We ran r2SCAN+D4 on a (10-2)-oriented AgHgBr3 surface [P2_1/m] (remark: perhaps lowered by a distortion) and found that its surface energy γ is 0.2 J/m².